Computed values

compound & space group & functional & remark & mixing enthalpy with respect to P4/mmm Ru$_2$CuAl$_3$ and P4/mmm Pt$_2$CuAl$_3$ [meV/atom] \\
\hline
tetragonal Ru-Pt-Cu-Al compound Ru$_3$PtCu$_2$Al$_6$ & I4mm & TM & doubtful: the cell and its end members may not have kept one structure & -26.68 \\
tetragonal Ru-Pt-Cu-Al compound RuPtCuAl$_3$ & I4/mmm & DFT (r2SCAN) & doubtful: the cell and its end members may not have kept one structure & -43.23 \\